Computed values

Calculations on NbMoCr3C2 (Cm) with PET-OMat-S (machine-learned potential) yield a S-wave velocity of the polycrystalline material of 3.724 km/s and a θD from elastic constants of 561.5 K.

Calculations on Pt4Zn3Ga (I4/mmm) with PBEsol yield an atomic volume of 14.1 Å3/atom.

With r2SCAN, we obtain for a europium dicarbide(100) slab (No. 139) (9.5 Å thick layer) a density of states within about 0.2 eV of the Fermi energy of 1.177 states/eV per atom, a spin polarization near the Fermi level of 92.84 % and a max. atomic spin moment ms of 6.756 Bohr magnetons.

With r²SCAN+SOC, we obtain for a TiPt2Cu(110) slab (No. 123) (9.1 Å thick layer) a density of states within about 0.2 eV of the Fermi energy of 0.350 states/eV per atom.

Calculations on Ba2CaSnTe4 (P2/m) with SOGGA yield a theoretical largest gap near EF of 1.466 eV and a theoretical highest occupied to lowest unoccupied eigenvalue gap of 1.466 eV.

Calculations on Hf5Sn3B4N4 (No. 8) with AM05 (remark: doubtful: it includes the strain energy of another functional's geometry) yield an enthalpy of formation of -0.77 eV per atom.

With r²SCAN+D3(BJ), we obtain for substitutional Ba on the Fr site (BaFr) in Fr2Pd3Te4 (No. 69) (1/8 substitution) a substitution energy of -0.45 eV.

With r²SCAN0, we obtain for ReO3-type tungstia a theoretical largest gap near EF of 2.601 eV and a theoretical highest occupied to lowest unoccupied eigenvalue gap of 2.601 eV. Experimentally, WO3 (P21/c) has a band gap of 2.8 eV (n-type).

Calculations on neutral antisite P on the Pt sublattice (PPt) in TmPtP (No. 187) (24-atom supercell) with PBEsol yield a density of states within about 0.4 eV of the Fermi energy of 2.476 states/eV per atom, a spin polarization near the Fermi level of -80.78 %, a net spin magnetisation per cell of 11.73 Bohr magnetons and a max. atomic spin moment ms of 1.422 Bohr magnetons.

Calculations on a RuPtP(110) slab (No. 216) (7.8 Å thick layer) with HSE06 yield a density of states within about 0.2 eV of the Fermi energy of 0.366 states/eV per atom.

Calculations on As2SSe2 (No. 12) with r²SCAN+D3(BJ) yield a median optical transition energy of 2.427 eV.

Calculations on a BaLaAgS3(010) slab (No. 11) (8.5 Å thick layer) with vdW-DF2 yield a VBM depth below vacuum of 5.03 eV.

Calculations on Ga substituting for B in Sc2Rh5B2Si (P4/mbm) (1 in 8) with r²SCAN+SOC yield a density of states within about 0.4 eV of the Fermi energy of 0.263 states/eV per atom.

With r2SCAN, we obtain for neutral antisite Mo on the Hf sublattice (MoHf) (8-fold site) in Hf5Mo5Ge6 (No. 150) (32-atom supercell) a density of states within about 0.4 eV of the Fermi energy of 0.636 states/eV per atom.

With PBEsol, we obtain for Zr substituting for Ta in TlTaF6 (Fm-3m) (1 in 4) a unit-cell edge length a of 9.046 angstrom, a ⟨d⟩ from the doped site to its 6 NNs of 2.013 angstrom and a relative change in volume per atom of -11.08 %.

Calculations on La6RhCo2 (No. 162) with HSE06 (remark: doubtful: it includes the strain energy of another functional's geometry) yield an enthalpy of formation of -0.14 eV per atom.

With r²SCAN+D3(BJ), we obtain for an Y2V2O7(110) slab (No. 12) (5.3 Å thick layer) a max. atomic spin moment ms of 0.803 Bohr magnetons.

With r2SCAN, we obtain for KBPO4F (No. 9) a theoretical largest gap near EF of 7.083 eV and a theoretical highest occupied to lowest unoccupied eigenvalue gap of 7.083 eV.

Calculations on CoPt5 (No. 38) with r2SCAN yield a unit-cell edge length a of 4.610 angstrom, a b of 2.736 angstrom and a cell length c of 14.20 angstrom.

Calculations on a neutral vacancy on the S sublattice (VS) in In2STe2 (No. 8) (35-atom supercell) with HSE06 yield a theoretical largest gap near EF of 2.018 eV and a theoretical highest occupied to lowest unoccupied eigenvalue gap of 2.018 eV.

With HSEsol, we obtain for a (111) thin film of Mn3Rh (thickness: approx. 8 Å) a density of states within about 0.2 eV of the Fermi energy of 0.771 states/eV per atom.

Calculations on a nanosheet of Ga6Te5Se (No. 8) (2-layer) with HSE06+D3 (remark: doubtful) yield a conduction band minimum below the vacuum level of 3.38 eV.

With PBEsol, we obtain for a neutral C vacancy (site 4 of 4) in HfTi5C3 (C2/m) (36-atom cell, from the pure elements) a defect formation enthalpy ΔHf of 2.60 eV.

With MGGAC, we obtain for Fe substituting for Nb in Sr2AlNbO6 (Fm-3m) (1 in 4) a net spin magnetisation per cell of 2.996 Bohr magnetons and a max. atomic spin moment ms of 2.587 Bohr magnetons.